With learned potential, on a structure that it relaxed and DFT didn't, we obtain for a (001) slab of TbRh2Si2 [#139] an adsorption energy of CO by a learned potential, on a structure that it relaxed and DFT didn't of -1.60 eV. Calculations on a (001) slab of Sr2Rh4SnSb3 [#115] with learned potential, on a structure that it relaxed and DFT didn't yield an adsorption energy of CO by a learned potential, on a structure that it relaxed and DFT didn't of -1.69 eV. With learned potential, on a structure that it relaxed and DFT didn't, we obtain for a (110) slab of Ca2Pt2Al [#15] an adsorption energy of CO by a learned potential, on a structure that it relaxed and DFT didn't of -1.21 eV. Calculations on the (0001) surface of Hf3Cu4Ge2 [P-62m] with learned potential, on a structure that it relaxed and DFT didn't yield an adsorption energy of CO by a learned potential, on a structure that it relaxed and DFT didn't of -2.78 eV. With learned potential, on a structure that it relaxed and DFT didn't, we obtain for a (0001) slab of Sr2RhZn [#160] (slab: large) an adsorption energy of CO by a learned potential, on a structure that it relaxed and DFT didn't of -0.35 eV. Calculations on the (0001) surface of Ta2SiC [P63/mmc] with learned potential, on a structure that it relaxed and DFT didn't yield an adsorption energy of CO by a learned potential, on a structure that it relaxed and DFT didn't of -2.09 eV. With learned potential, on a structure that it relaxed and DFT didn't, we obtain for a (211) slab of ZrNi4As2 [#136] (slab: large) an adsorption energy of CO by a learned potential, on a structure that it relaxed and DFT didn't of -1.637 eV. Calculations on the (001) surface of Mg3Hf2In3 [P4/mmm] with learned potential, on a structure that it relaxed and DFT didn't yield an adsorption energy of CO by a learned potential, on a structure that it relaxed and DFT didn't of -0.70 eV. With learned potential, on a structure that it relaxed and DFT didn't, we obtain for a (111) slab of L12 AgAu3 an adsorption energy of CO by a learned potential, on a structure that it relaxed and DFT didn't of -0.18 eV. Calculations on a (11-21) slab of HfCuGe [#189] with learned potential, on a structure that it relaxed and DFT didn't yield an adsorption energy of CO by a learned potential, on a structure that it relaxed and DFT didn't of -1.89 eV. Calculations on a (10-10) slab of Hf5NiSb3 [#193] with learned potential, on a structure that it relaxed and DFT didn't yield an adsorption energy of CO by a learned potential, on a structure that it relaxed and DFT didn't of -1.87 eV. Calculations on a (0001) slab of Ti3GaC2 MAX phase with learned potential, on a structure that it relaxed and DFT didn't yield an adsorption energy of CO by a learned potential, on a structure that it relaxed and DFT didn't of -2.56 eV.